crystal, symmetry, system, functional, remark, V/N [Å³/atom]
SrCo2Pb2, I4/mmm, -, SevenNet-0 (machine-learned potential), doubtful: it relaxed to a cell whose proportions differ from the given one's by over 8%, 22.8
ordered Si0.5Ge0.125Sn0.375, Cm, [100] axis strained uniaxially by -3%, r2SCAN, -, 25.1
LiAg4F5, I4/m, -, HSE06, doubtful: this method may have relaxed the cell to another structure than the given one, 14.1
Cs3BO3, P6_3/m, -, r2SCAN+D3(BJ), -, 28.7
ScZnAu4, Cmmm, -, PBEsol, -, 17.0
MgGa2S2Te2, C2, -, HSE06, -, 27.3
shandite-type Ni3In2Se2, -, under 4 GPa, PBEsol, -, 15.9
InAl3AsSb3, Cm, -, r2SCAN+D4, -, 28.7
Ti2TaMo3, Cmmm, -1% uniaxial strain along [100], LDA, -, 15.3
Pd3Cu2Ag, P-3m1, -, r2SCAN, -, 14.3
Zr5Ru3, P4/mmm, -, LDA, -, 17.7
BaAgBiSeS2, Pm, -, HISS, -, 27.3
Ag2GaBSSe3, P1, +1% biaxial strain in the (001) plane, MACE-MPA-0 (machine-learned potential), -, 22.0
InAl4SbAs4, Imm2, -, MS-B86bl, -, 25.7
Sn2SiC, P3m1, -, PET-MAD-S 1.6 (machine-learned potential), -, 19.5
Zr3Sc3Ru2Pd4, I4/mmm, +0.8% biaxial strain in the (110) plane, r2SCAN+SOC, -, 17.9
Au2Ag3In, P-6m2, -, PBEsol, -, 17.7
V2Pd, C2/m, -, SG4, -, 13.5
ordered In0.25Ga0.75P, Pmm2, -, PBEsol, -, 21.3
TaV2C2, Immm, -, r2SCAN, -, 11.4
LiCa2PO, P4/mmm, -, MACE-MPA-0 (machine-learned potential), -, 17.6
CaAgCuSi2, I-4m2, under 4.5 GPa, LDA, -, 16.1
Hf3Ni2Cu, P4/mmm, -, PBEsol, -, 15.8
AgAuZnGeTe4, I-4, -, GAM, -, 33.3
Nb3Al, P4/mmm, -, PET-OMat-S (machine-learned potential), -, 17.7
SrLaAg2Ga2, P-3m1, [11-20] axis strained uniaxially by +2.4%, LDA, -, 23.2
RbMgBi, P4/nmm, -, LDA, -, 33.4
Ti2PtPdGa2, P-6m2, under 12 GPa, r2SCAN, -, 14.2
In3AlN3As, Pm, -, HISS+SOC, -, 17.4
HfAuIn, F-43m, -1% biaxial strain parallel to (001), r2SCAN, -, 21.9
double perovskite Sr2AlTaO6, Fm-3m, -, LDA, -, 11.4
BaSrAu2P2, Imm2, -, SOGGA, -, 23.3